First-principles data

r²SCAN+U gives Ba₂DyWO₆ (C2/m, #12) a net non-4f magnetic moment of 0.00 μB per formula unit. r²SCAN+rVV10 predicts that Rb₂KAuO₂ (Pnnm, #58) has a shortest Au–O bond length of 2.01 angstrom, a shortest Rb–O bond length of 2.68 angstrom and a shortest K–O bond length of 2.81 angstrom. r²SCAN predicts that MnFe₆Co (R-3m, #166) has an incompressibility of 166 GPa. r²SCAN gives BaIr₂Sn₂ (I4/mmm, #139) a Bader partial charge averaged over Ba sites of 1.28 e, a Bader partial charge averaged over Ir sites of -1.15 e and a Bader partial charge averaged over Sn sites of 0.51 e. r²SCAN+rVV10 shifted to the HSE06 gap predicts that KBa₂Br₅ (Immm, #71) has a refractive index along the a axis at 589 nm of 1.76, a real part of the refractive index for E ∥ b at 589 nm of 1.78 and a refractive index n_c at 589 nm of 1.80. r²SCAN gives TiV₂Sn (P4₂/mmc, #131) an interband imaginary permittivity ε″ at 3 eV of 17 and an interband imaginary permittivity ε″ at 5 eV of 8.4. r²SCAN gives HfZrTiPd4As4 (Pm) a 4d-projected electron count per Pd site in the occupied bands of 9.2, an occupied Pd 4d band centre relative to E_F of -3.75 eV, a 4s-projected electron count per As site in the occupied bands of 1.6, an occupied As 4s band centre relative to E_F of -12.05 eV, a 4p-projected electron count per As site in the occupied bands of 3.7 and an occupied As 4p band centre relative to E_F of -4.14 eV. r²SCAN+U gives SrCoF₄ (I4₁/a, #88) a linear pressure coefficient of E_g of 25.5 meV/GPa, a calculated derivative of the band gap with respect to ln V of -1.49 eV, a calculated direct-gap volume deformation potential a_V of -1.30 eV, a relative change in magnetic moment per unit volumetric strain, (dM/M)/(dV/V) of 0.06 and a bulk modulus B of 58.3 GPa. r²SCAN+U gives CsW₂O₆ (I4₁/amd, #141) a magnetization M of 0.11 μB per atom. r²SCAN+rVV10 predicts that SiH2Se (Pnna) has a Bader partial charge averaged over Si sites of 2.53 e, a Bader partial charge averaged over H sites of -0.67 e and a Bader partial charge averaged over Se sites of -1.20 e. r²SCAN+rVV10 predicts that RaGdAuSe3 (Cmcm) has a 5d-projected electron count per Gd site in the occupied bands of 1.9, a 4f-projected electron count per Gd site in the occupied bands of 7.1, an occupied Gd 4f band centre relative to the VBM of -5.06 eV, a 5d-projected electron count per Au site in the occupied bands of 9.7, an occupied Au 5d band centre relative to the VBM of -3.79 eV and a 4p-projected electron count per Se site in the occupied bands of 4.9. r²SCAN gives Nb₅Ir (Cmmm, #65) a DOS at E_F with SOC of 0.52 per eV per atom and a cohesion energy calculated with SO coupling of 6.66 eV/atom.